## aqueous [Co(NO3)2(H2O)4]⁺, octahedral, singlet, ligand bound by 2 O; ligand, in any protonation state: nitrate
B3LYP-D4/C-PCM with 12 explicit outer waters results
Co–O(ligand) distance (mean): 1.930 angstrom
average Co–OH₂ bond length: 1.909 angstrom
number of H-bonds donated to outer-shell waters: 7
number of H-bonds accepted from outer-shell waters: 4